Simulation summary

Calculations on PtSnSe4 (space group C2/m) with r2SCAN+rVV10 yield an E_exf of 22.0 meV/Å², an energy of exfoliation of 90 meV/atom and an ionisation energy of the monolayer of 5.76 eV.
With r2SCAN+rVV10, we obtain for AuGe2S2 (space group C2/m) an E_exf of 17.4 meV/Å², an energy of exfoliation of 35 meV/atom, a monolayer density of states at the Fermi level of 0.29 per eV per atom, a monolayer work function of 5.84 eV and a monolayer thickness t (top to bottom atomic plane) of 8.41 Å.